Computed values

## BrInSb₂Se₄, nanosheet
HSE06 hybrid DFT results
ionization energy: 5.96 eV

## Mo₃S₄Se₂, nanosheet
HSE06 hybrid DFT results
ionization energy: 6.14 eV

## rhombohedral BiSSbTe₂ (#160), nanosheet, N = 2 layers
PBE+D3(BJ) results
remark: doubtful
ionization energy: 4.84 eV

## trigonal CdHg₂Te₃(112̄0) surface (#156), thickness t = 4.6 Å
DFT-LDA results
ionization energy: 5.43 eV

## ordered Ba₀.₅Sr₀.₅FI, nanosheet
r2SCAN meta-GGA results
ionization energy: 7.11 eV

## MoS2, sheet
LAK results
ionization energy: 6.17 eV

## cubic Cs₂F₆Pd(110) surface (#225), thickness t = 6.3 Å
DFT (PBE) results
ionization energy: 7.03 eV

## rutile-type O₂Si(100) surface, thickness t = 10.5 Å
r²SCAN+rVV10 results
ionization energy: 9.10 eV
experiment: O2Si (amorphous): ionisation energy 9.4 eV

## InSe, nanosheet
r2SCAN meta-GGA results
ionization energy: 6.21 eV

## orthorhombic ordered Sn₀.₅Ge₀.₅N(010) surface (#46), thickness t = 11.5 Å
r²SCAN+rVV10 results
ionization energy: 4.54 eV

## monoclinic ordered In₀.₅GaAl₀.₅S₃ (#8), nanosheet, 1L
PBE+D3(BJ) results
remark: doubtful
ionization energy: 6.23 eV

## trigonal Cd₃Se₂Te(112̄0) surface (#156), thickness t = 8.8 Å
HSEsol results
ionization energy: 6.13 eV